Simulation summary

Formula  Method  Result
LiPb (10-11) [R-3m] on a Ba2ZrS4 (001) [I4/mmm] substrate  r²SCAN+rVV10  smallest cross-interface atomic separation 2.40 angstrom; interfacial dipole -0.03 eV
1L arsenene supported on Ti3C2Cl2  r²SCAN+rVV10  unrelaxed work of separation W_sep 0.212 J/m^2; interlayer distance 3.547 angstrom; WF of the contact 4.520 eV; VL shift on addition of the two-dimensional layer 0.100 eV